At the GGA-PBEsol level, VP2 in C2/m shows an enthalpy of formation of -0.74 eV atom⁻¹.
According to GGA-PBEsol, WNiIrRh in I-4m2 has an enthalpy of formation of -0.24 eV atom⁻¹.
Measurements on TeO2 (P41212) find a formation enthalpy of -77.75 kcal/mol (298 K). At the HSE06 hybrid DFT level, TeO2 in Ima2 (remark: doubtful: it includes the strain energy of another functional's geometry) shows an enthalpy of formation of -0.89 eV atom⁻¹.
According to GGA-PBEsol, Ba3SrN4Cl2 in P1 has an enthalpy of formation of -1.33 eV atom⁻¹.
According to optB86b-vdW, YScPtPd in F-43m has an enthalpy of formation of -1.05 eV atom⁻¹.
At the DFT-LDA level, In3NP2 in C222 (remark: doubtful: it includes the strain energy of another functional's geometry) shows an enthalpy of formation of -0.10 eV atom⁻¹.
At the MS1 level, NaTl3Br4 in Cmmm shows an enthalpy of formation of -1.08 eV atom⁻¹.
According to r2SCAN meta-GGA, AlPO3Se in P1 has an enthalpy of formation of -2.18 eV atom⁻¹.